Simulation summary

Within WC, Rb4KNaLi2Te4 in I-42m is found to have an electron effective mass of 0.23 m_e.
Na2HfF6 in P-31m was studied in PBEsol, where its electron effective mass equals 0.57 m_e.
NaLiNb2S4 in #164 was studied in HSE06, where its electron effective mass equals 0.54 m_e.
Ba2HfSTe2Se in #71 was studied in r2SCAN, where its electron effective mass equals 0.27 m_e.
Within MGGAC, CaPbAl2O5 in #8 is found to have an electron effective mass of 0.44 m_e.
CBrAs in #160 was studied in r2SCAN+D3(BJ) (remark: doubtful), where its electron effective mass equals 1.11 m_e.
C15H15N3O2 in #2 (at a pressure of 1 GPa) was studied in PBEsol+D3(BJ), where its electron effective mass equals 3.08 m_e.
Within PBEsol, K4Li2AlGaP4 in #23 is found to have an electron effective mass of 0.68 m_e.
NbF5 in #85 (at a pressure of 4.5 GPa) was studied in r2SCAN+D3(BJ), where its electron effective mass equals 2.46 m_e.
Within N12, Al4As3Sb in #160 (uniaxial [0001] strain of +1%) is found to have an electron effective mass of 0.33 m_e.
Li2AgF3 in P-3m1 (at 3 GPa) was studied in EV93, where its electron effective mass equals 1.19 m_e.
MgCdHg2Te4 in #160 was studied in r2SCAN, where its electron effective mass equals 0.04 m_e.
KMgIrCl6 in #149 (constrained to the RbMgIrCl6 lattice) was studied in PBEsol, where its electron effective mass equals 3.93 m_e.
Within PBEsol, La4Ti3O12 in R-3 (+1.6% biaxial strain in the (0001) plane, other dimensions held) (remark: doubtful) is found to have an electron effective mass of 1.94 m_e.
Within r2SCAN, Pb3CdSe2Te2 in #166 (-1.5% (11-20) biaxial strain) is found to have an electron effective mass of 0.16 m_e.
PbZrO3 in Amm2 (-0.75% uniaxial strain along [001]) was studied in HSE06, where its electron effective mass equals 0.34 m_e.
Sr3Lu2O5Te in #123 was studied in r2SCAN, where its electron effective mass equals 0.41 m_e.
Within TASK, MgCdZnSe3 in #186 (at a pressure of 6 GPa) is found to have an electron effective mass of 0.19 m_e.
Within PBEsol, NaICl2 in #194 is found to have an electron effective mass of 0.56 m_e.
Within PBEsol, HgB2GeO6 in #148 is found to have an electron effective mass of 0.46 m_e.
FrRb2TaTe4 in #121 was studied in HSE06, where its electron effective mass equals 0.78 m_e.
C6H20Cl2N2O10 in C2/c (at 6 GPa) was studied in rVV10, where its electron effective mass equals 1.50 m_e.
Within r2SCAN+D3(BJ), CaS2C2O6F6 in #148 (-1.2% (0001) biaxial strain) is found to have an electron effective mass of 0.92 m_e.
When SiO2 (amorphous) is measured, the electron mass is 0.5 m_e (film, tunnelling effective mass, thermally grown thin oxide, Fowler-Nordheim tunnelling). Within r2SCAN, β-tridymite SiO2 in #194 is found to have an electron effective mass of 0.60 m_e.